When the (001) surface plane of CaF2 in Pnma, No. 62 (thickness t = 7.0 Å) is calculated with GGA-PBEsol, the electron affinity is 1.27 eV. We ran r2SCAN+D3(BJ)-ATM on a nanosheet of Sn2S3Se in Cm, No. 8 (1-layer slab) (remark: doubtful) and found that its electron affinity is 5.13 eV. When the (11-20) surface of La2SSe2 in P-6m2 (7.0 Å film) is calculated with GGA-PBEsol, the electron affinity is 2.80 eV. We ran r²SCAN on the (100) surface plane of Mg4ZnO5 in C2/m, No. 12 (thickness t = 4.3 Å) and found that its electron affinity is 3.67 eV. When the (11-20) surface plane of CaHfO2F2 in R3m, No. 160 (thickness t = 3.7 Å) is calculated with GGA-PBE, the electron affinity is 1.73 eV. We ran PBE+D3 on a sheet of Bi3SbSeTe5 in Pm (2 layers) (remark: doubtful) and found that its electron affinity is 3.62 eV. When the (11-20) surface of Cd2SeTe in P3m1 (4.5 Å film) is calculated with GGA-PBE, the electron affinity is 3.56 eV. We ran HSE on a sheet of HfZr3Se4Te4 and found that its electron affinity is 4.82 eV.